Calculated properties

formula; space group; theory; average volume per atom [Å^3/atom]
C6H4O2S2; P-1; r2SCAN+D4; 12.4